Within r2SCAN+U+rVV10, Hf1 Mn1 O3 in R-3, rhombohedral is found to have a formation energy of -3.1 eV/atom.
Br4 O1 S3 Sb4 in P1, triclinic was studied in DFT-r2SCAN, where its volume equals 28 Å³/atom.
Within DFT-r2SCAN, CaIrO3 (calcium iridate) in P2_1/c, monoclinic is found to have a formation energy of -1.8 eV/atom.
Ni6 Pd6 Y5 in Imm2, orthorhombic was studied in DFT-r2SCAN (remark: the magnetic order is undecided), where its largest atomic moment equals 0.15 μB, its magnetisation equals 0.03 T, its size of the spin polarisation at Fermi level equals 28 % and its lead of parallel spins over the best other order equals 0.8 meV per magnetic atom.
Within r2SCAN+rVV10, Al6 As1 P5 in P31m, trigonal is found to have a formation energy of -0.7 eV/atom.
Within r2SCAN+rVV10, As2 Mo2 Ta4 W1 in I4/mmm, tetragonal is found to have a density of 13.73 g/cm³, an energy above competing phases of 96 meV/atom, a cohesive energy of 6.91 eV/atom and a states at Fermi level of 0.42 per eV per atom.
Ge1 Se8 Y4 in F-43m, cubic was studied in r2SCAN+rVV10, where its formation energy equals -1.6 eV/atom.
CsNb16V9Cr12Si6Bi2 in P-6m2 was studied in DFT-r2SCAN, where its surface energy of the lowest termination of the easiest face equals 0.18 J/m² and its work function of the lowest termination of the easiest face equals 1.65 eV.
SrCa4O5 in I4/m was studied in DFT-r2SCAN, where its shear modulus equals 75 GPa and its Young's modulus equals 185 GPa.
Within DFT-HSE06, S6 Se2 Ti3 Zn2 in P4_332, cubic is found to have a calculated least direct gap of 0.62 eV.
The (110) surface of Pd4Ag3Hg in C2/m (sites: 1) was studied in RPA, on RPBE's structures, where its adsorption energy of O in the RPA equals 1.53 eV, its adsorption energy of OH in the RPA equals 0.50 eV and its adsorption energy of O less that of OH in the RPA equals 1.02 eV.
Li4CdZnIn4Se4S6 in Pmc21 was studied in r2SCAN+rVV10, where its volume equals 24 Å³/atom.
Within DFT-r2SCAN, As17 Nb24 S10 in Cm, monoclinic is found to have a volume of 18 Å³/atom.
N5 Ti4 in Fmmm, orthorhombic was studied in DFT-r2SCAN, where its formation energy equals -1.7 eV/atom.
Within DFT-PBEsol, Ti3Bi in I4/mmm is found to have a magnetic moment of 0.2 μB/atom.
Within r2SCAN+rVV10, Al3 P2 Sb1 in Cmc2_1, orthorhombic is found to have a density of 3.19 g/cm³, an energy above competing phases of 35 meV/atom and a cohesive energy of 4.05 eV/atom.
Within DFT-r2SCAN, Na5 Sb4 Te10 Y1 in I4_1/a, tetragonal is found to have a formation energy of -0.7 eV/atom.
KMg2BiTe in Pnma was studied in HSE06+D3, where its volume equals 31 Å³/atom.
Within DFT-r2SCAN, FeB2 in Pmma is found to have a shear modulus of 167 GPa and a Young's modulus of 400 GPa.
Within DFT-r2SCAN, D019 Zr3Al(0001) is found to have a work function of 4.0 eV.
Within DFT-r2SCAN, Ba2 Pd1 Si1(001) in P2_1/m, monoclinic is found to have a work function of 1.7 eV.
Within HSE06+D3, Na2SeS4 in C2/c is found to have a volume of 22 Å³/atom.
The (110) surface of BSb in F-43m was studied in DFT-r2SCAN, where its ionization potential equals 4.8 eV.
Ca1 Na12 O7 in R-3, rhombohedral was studied in DFT-HSE06, where its calculated band gap equals 3.1 eV.